DFT results

When an ordered monolayer of the amine C4H11N (R-NH2 → RNH2*, R = butyl) on unmodified copper (111) (packing density 5.21 molecules/nm², 2 per supercell) is calculated with rev-vdW-DF2 (remark: not checked against measurements; not every molecule is bonded to the surface), the monolayer formation energy per molecule from the uncoated substrate and the vapor (negative values favorable) is -0.85 eV and the ΔE_rxn per unit area (vs uncoated surface + gas, negative if exothermic) is -4.4 eV/nm².

We ran rev-vdW-DF2 on an ordered monolayer of C6H6O (R-OH → RO* + H*, R = phenyl, H* on a surface anion) on bare α-Al2O3(0001) (2.56 molecules per nm², 1 per cell) (remark: not checked against measurements) and found that its monolayer formation energy per molecule from the uncoated substrate and the vapor (negative values favorable) is -2.21 eV and its ΔE_rxn per unit area (vs uncoated surface + gas, negative if exothermic) is -5.6 eV/nm².

When an ordered monolayer of the phosphonic acid C11H25O3P (R-PO(OH)2 → RPO3H* + ½ H2, R = undecyl) on unmodified molybdenum (110) (packing density 3.58 molecules/nm², 1 per supercell) is calculated with rev-vdW-DF2 (remark: not checked against measurements), the monolayer formation energy per molecule from the uncoated substrate and the vapor (negative values favorable) is -3.42 eV, the ΔE_rxn per unit area (vs uncoated surface + gas, negative if exothermic) is -12.2 eV/nm² and the Φ_bare is 4.86 eV.

When an ordered monolayer of the carboxylic acid C12H24O2 (R-COOH → RCOO* + ½ H2, R = undecyl) on bare Ru(0001) (5.29 molecules per nm², 1 per cell) is calculated with rev-vdW-DF2 (remark: not checked against measurements), the monolayer formation energy per molecule from the uncoated substrate and the vapor (negative values favorable) is -2.12 eV, the ΔE_rxn per unit area (vs uncoated surface + gas, negative if exothermic) is -11.2 eV/nm² and the Φ_bare is 5.35 eV.

We ran optB88-vdW on rev-vdW-DF2 geometries on an ordered monolayer of the alcohol C4H10O (R-OH → RO* + H*, R = butyl, H* on a surface anion) on clean (101) facet of anatase-phase TiO2 (packing density 3.45 molecules/nm², 2 per supercell) (remark: not checked against measurements; protons moved, so the layer isn't quite the equation's product) and found that its monolayer formation energy per molecule from the uncoated substrate and the vapor (negative values favorable) is -1.45 eV.

We ran BEEF-vdW on rev-vdW-DF2 geometries on an ordered monolayer of the amine C8H19N (R-NH2 → RNH2*, R = octyl) on unmodified tungsten (110) (packing density 4.72 molecules/nm², 1 per supercell) (remark: not checked against measurements) and found that its monolayer formation energy per molecule from the uncoated substrate and the vapor (negative values favorable) is -1.29 eV and its Φ_bare is 5.07 eV.

We ran optB88-vdW on rev-vdW-DF2 geometries on an ordered monolayer of the phosphonic acid C11H25O3P (R-PO(OH)2 → RPO3H* + ½ H2, R = undecyl) on unmodified cobalt (0001) (packing density 4.76 molecules/nm², 1 per supercell) (remark: not checked against measurements) and found that its monolayer formation energy per molecule from the uncoated substrate and the vapor (negative values favorable) is -3.03 eV.

We ran BEEF-vdW on rev-vdW-DF2 geometries on an ordered monolayer of the alkyne C10H18 (R-C≡CH → RCC* + ½ H2, R = octyl) on clean TiN(100) (packing density 3.2 molecules/nm², 2 per supercell) (remark: not checked against measurements) and found that its monolayer formation energy per molecule from the uncoated substrate and the vapor (negative values favorable) is -0.76 eV and its Φ_bare is 3.15 eV.